Calculated properties

α-Al2O3 (R-3c, No. 167), (Hf_Al–Vac_O) defect complex, charge 0, spin 1/2, about C1 symmetry, nucleus: Al with 5 O at 1.85 to 2.00 Å, 3.15 Å from the atom with the most spin
functional: HSE
remark: the isotropic part lacks core polarization
smallest-magnitude principal component of A(²⁷Al): -47.1 MHz
principal ²⁷Al hyperfine coupling of second-largest magnitude: -47.9 MHz
²⁷Al principal hyperfine constant Aii (largest in magnitude): -54.4 MHz

wurtzite AlN (P63mc), vanadium (V, which isn't a vacancy) on Al's site, charge +1, spin 1/2, about Cs symmetry, nucleus: Al with 4 N at 1.87 to 1.92 Å, 3.14 Å from the atom with the most spin, mean of 2 alike
functional: HSE
remark: sensitive to the k-mesh; the isotropic part lacks core polarization
smallest-magnitude principal component of A(²⁷Al): 9.55 MHz
principal ²⁷Al hyperfine coupling of second-largest magnitude: 9.96 MHz
²⁷Al principal hyperfine constant Aii (largest in magnitude): 13.2 MHz